DFT results

Calculations on N on O's site in amorphous InGaZnO4 of low density (5.24 g/cm³) (at an O site originally bonded to Ga at 1.86 Å, Ga at 1.90 Å, Zn at 2.03 Å, Zn at 2.27 Å) with DD-PBE0 (remark: a learned potential made the glass; not checked against measurements, and a related check on crystals missed; a single hole may be bound too weakly; one site in one model) yield a trap depth Ec − Et (0/-1) of 1.84 eV and a trap level Et − Ev (0/-1) of 1.88 eV.